Computed values

Ta3Nb2 [I4/mmm] by DFT (LDA) => density of states within about 0.2 eV of the Fermi energy 1.510 states/eV per atom
NbRuSi [P4/nmm] by DFT-PBEsol => calculated band gap Eg 0.00 eV; vs experiment: NbRuSi (TiFeSi type, oI36, Ima2): band gap = 0 eV (a metal, no gap)
ZrHf2CuN [P4/mmm] by DFT-PBEsol => stiffness matrix element C33 342.6 GPa, stiffness matrix element C44 71.93 GPa, Poisson's ratio νH in the Hill approximation 0.263, polycrystalline longitudinal sound velocity 5.242 km s⁻¹, isotropic aggregate VS 2.973 km s⁻¹, ΘD (elastic) 387.6 K
Mg2Au3Sb [P-3m1] by DFT-PBEsol => ρ0 × λ (∥ c) 11.55 10⁻¹⁶ Ω m²
MgTi2C [R3m] by RPA@r2SCAN => formation energy from the elements -0.47 eV per atom
MgSc2O4 [Cmce] by DFT-PBEsol => formation energy from the elements -3.17 eV per atom
TlNbO3 [R3m] by r2SCAN+D3(BJ) => hole conductivity effective mass (directional harmonic mean) 0.520 m0
RhIn2 [P4/mmm] by PBEsol+DMFT => largest paramagnetic-state d-shell local moment at long times 0.050 Bohr magnetons, largest equal-time local magnetic moment of any d shell 1.140 Bohr magnetons, QP mass enhancement 1.062